First-principles data

Helium at an interstitial site in C6 Ge4 Mg1 Nb7 Ti1 in Pm was studied in DFT-r2SCAN, where its E_b of one added He atom equals -0.57 eV, its partial atomic volume of a single added He atom equals 5.7 Å3 and its ΔM_tot of the cell on adding one He atom equals 0.00 Bohr magnetons.
Within DFT-r2SCAN, interstitial He in Sc6Ni13Pt3Si7 in R3m is found to have an E_b of one added He atom of -1.09 eV, a partial atomic volume of a single added He atom of 2.5 Å3 and a ΔM_tot of the cell on adding one He atom of -0.82 Bohr magnetons.
Within DFT-r2SCAN, interstitial He in Ta5C4Sb2 in R-3m is found to have an E_b of one added He atom of -0.65 eV, a partial atomic volume of a single added He atom of 109.3 Å3 and a ΔM_tot of the cell on adding one He atom of 0.00 Bohr magnetons.
Helium at an interstitial site in In2 Ir1 O6 in P42/mnm was studied in DFT-r2SCAN, where its E_b of one added He atom equals -1.17 eV, its partial atomic volume of a single added He atom equals 0.7 Å3 and its ΔM_tot of the cell on adding one He atom equals 0.00 Bohr magnetons.
Within DFT-r2SCAN, helium at an interstitial site in S8 Sc3 Y4 in C2/m is found to have an E_b of one added He atom of -0.31 eV, a partial atomic volume of a single added He atom of 2.5 Å3 and a ΔM_tot of the cell on adding one He atom of 0.00 Bohr magnetons.
Within DFT-r2SCAN, helium at an interstitial site in Al4 Pd1 Pt1 in P4/mmm is found to have an E_b of one added He atom of -1.32 eV, a partial atomic volume of a single added He atom of 4.0 Å3 and a ΔM_tot of the cell on adding one He atom of 0.00 Bohr magnetons.
Within DFT-r2SCAN, interstitial He in Ti6PdGe in Pm-3 is found to have an E_b of one added He atom of -2.66 eV, a partial atomic volume of a single added He atom of 6.4 Å3 and a ΔM_tot of the cell on adding one He atom of -5.03 Bohr magnetons.
Within DFT-r2SCAN, interstitial He in NiPtP6 in C2/m is found to have an E_b of one added He atom of -0.10 eV, a partial atomic volume of a single added He atom of 0.6 Å3 and a ΔM_tot of the cell on adding one He atom of 0.00 Bohr magnetons.
Interstitial He in Y2AlN in Cmcm was studied in DFT-r2SCAN (remark: in a cell of 16 atoms), where its E_b of one added He atom equals -1.58 eV and its partial atomic volume of a single added He atom equals 3.5 Å3.
Helium at an interstitial site in ZrNiSn half-Heusler was studied in DFT-r2SCAN, where its E_b of one added He atom equals -1.48 eV, its partial atomic volume of a single added He atom equals 3.9 Å3 and its ΔM_tot of the cell on adding one He atom equals 0.00 Bohr magnetons.
Within DFT-r2SCAN, helium at an interstitial site in In1 Pt2 Th1 in P63/mmc is found to have an E_b of one added He atom of -1.37 eV, a partial atomic volume of a single added He atom of 3.2 Å3 and a ΔM_tot of the cell on adding one He atom of 0.00 Bohr magnetons.
Within DFT-r2SCAN, helium at an interstitial site in Al1 As2 Ir2 K1 Pt2 Zr2 in R-3m (remark: in a cell of 30 atoms) is found to have an E_b of one added He atom of -0.54 eV and a partial atomic volume of a single added He atom of 8.7 Å3.
Within DFT-r2SCAN, helium at an interstitial site in orthorhombic NaTaO3 in Pnma (remark: in a cell of 20 atoms) is found to have an E_b of one added He atom of -1.13 eV and a partial atomic volume of a single added He atom of 6.5 Å3.
Helium at an interstitial site in Ca3 N4 in P-1 was studied in DFT-r2SCAN (remark: in a cell of 28 atoms), where its E_b of one added He atom equals -0.29 eV and its partial atomic volume of a single added He atom equals 1.7 Å3.
Helium at an interstitial site in Al3 La2 Ni7 in P2/m was studied in DFT-r2SCAN (remark: in a cell of 24 atoms), where its E_b of one added He atom equals -1.97 eV and its partial atomic volume of a single added He atom equals 5.3 Å3.
Within DFT-r2SCAN, helium at an interstitial site in H3 La2 N3 in P-1 is found to have an E_b of one added He atom of -0.21 eV, a partial atomic volume of a single added He atom of 2.4 Å3 and a ΔM_tot of the cell on adding one He atom of 0.00 Bohr magnetons.
Within DFT-r2SCAN, helium at an interstitial site in Hf6 N10 Sc1 Ti1 in C2/m is found to have an E_b of one added He atom of -2.60 eV, a partial atomic volume of a single added He atom of 8.9 Å3 and a ΔM_tot of the cell on adding one He atom of 0.00 Bohr magnetons.
Interstitial He in CoAl2 in Fd-3m was studied in DFT-r2SCAN, where its E_b of one added He atom equals -2.71 eV, its partial atomic volume of a single added He atom equals 7.9 Å3 and its ΔM_tot of the cell on adding one He atom equals 0.00 Bohr magnetons.
Within DFT-r2SCAN, interstitial He in ZnHfN2 in Pna21 is found to have an E_b of one added He atom of -1.40 eV, a partial atomic volume of a single added He atom of 2.9 Å3 and a ΔM_tot of the cell on adding one He atom of 0.00 Bohr magnetons.
Within DFT-r2SCAN, helium at an interstitial site in N4 Sc1 Zr4 in I4/m (remark: in a cell of 18 atoms) is found to have an E_b of one added He atom of -2.76 eV and a partial atomic volume of a single added He atom of 3.7 Å3.
Helium at an interstitial site in Al1 N1 in Cmc21 was studied in DFT-r2SCAN (remark: in a cell of 40 atoms), where its E_b of one added He atom equals -1.81 eV and its partial atomic volume of a single added He atom equals 3.0 Å3.
Helium at an interstitial site in Se1 Ta2 in C2/m was studied in DFT-r2SCAN, where its E_b of one added He atom equals 0.00 eV, its partial atomic volume of a single added He atom equals 0.1 Å3 and its ΔM_tot of the cell on adding one He atom equals 0.00 Bohr magnetons.
Helium at an interstitial site in C8 Ge1 Lu4 Nb4 Zr2 in P2/m was studied in DFT-r2SCAN (remark: in a cell of 38 atoms), where its E_b of one added He atom equals -0.77 eV and its partial atomic volume of a single added He atom equals 4.8 Å3.
Helium at an interstitial site in Nb4AlC3 MAX phase was studied in DFT-r2SCAN, where its E_b of one added He atom equals -3.31 eV, its partial atomic volume of a single added He atom equals 6.0 Å3 and its ΔM_tot of the cell on adding one He atom equals 0.00 Bohr magnetons.